Simulation summary

- Si: silicon with 2 Sb added and 1 Si removed, in charge state +1, structure 81d96f: r²SCAN energy relative to the initial configuration -0.19 eV